Calculated properties

r²SCAN run on InMoHf2 [P4/mmm] finished: lattice constant a = 3.450 Å, lattice constant c = 6.706 Å, density = 11.81 g/cm³, mean distance to the nearest neighbour = 2.914 Å, shortest distance from Mo to its first shell of neighbours = 2.866 Å, longest distance from Mo to its first shell of neighbours = 2.866 Å
r²SCAN run on V2S3 [R-3c], at 4 GPa finished: lattice constant a = 5.619 Å, lattice constant c = 16.57 Å, density = 4.356 g/cm³, mean distance to the nearest neighbour = 2.307 Å, shortest distance from V to its first shell of neighbours = 2.307 Å, longest distance from V to its first shell of neighbours = 2.364 Å; vs lab value: V2S3 (phase not stated) at ambient pressure: density = 4.72 g/cm³ (294 K)
r²SCAN+D3(BJ) run on Sb4O2S2TeSe [Cm] finished: lattice constant a = 11.53 Å, lattice constant b = 4.101 Å, lattice constant c = 10.39 Å, density = 5.495 g/cm³, mean distance to the nearest neighbour = 2.328 Å, β of the conventional cell = 103.7 °
r²SCAN run on La2Ir2Ni [Immm], +3% biaxial strain in the (001) plane finished: lattice constant a = 4.406 Å, lattice constant b = 5.845 Å, lattice constant c = 8.433 Å, density = 11.02 g/cm³, mean distance to the nearest neighbour = 2.728 Å, shortest distance from Ni to its first shell of neighbours = 2.611 Å
GGA-PBEsol run on Ga3AlAs2Sb2 [R3m], -2% uniaxial strain along [1-100] finished: lattice constant a = 4.124 Å, lattice constant c = 40.99 Å, density = 5.124 g/cm³, mean distance to the nearest neighbour = 2.511 Å, shortest distance from Ga to its first shell of neighbours = 2.459 Å, longest distance from Ga to its first shell of neighbours = 2.649 Å
r²SCAN+D3(BJ) run on RhBiI6 [C2], uniaxial strain ∥ [100]: -2.25% finished: lattice constant a = 7.144 Å, lattice constant b = 12.75 Å, lattice constant c = 7.132 Å, density = 5.804 g/cm³, mean distance to the nearest neighbour = 2.742 Å, shortest distance from I to its first shell of neighbours = 2.690 Å
r²SCAN run on Au2AsPO8 [C2], uniaxial strain ∥ [010]: +3.6% (remark: doubtful: two programs disagree under PBEsol) finished: lattice constant a = 7.783 Å, lattice constant b = 5.995 Å, mean distance to the nearest neighbour = 1.682 Å, shortest distance from As to its first shell of neighbours = 1.696 Å, longest distance from As to its first shell of neighbours = 1.701 Å
GGA-PBEsol run on ordered Sn0.25Ge0.75Se2 [P-4] finished: lattice constant a = 5.817 Å, lattice constant c = 9.855 Å, density = 4.822 g/cm³, mean distance to the nearest neighbour = 2.387 Å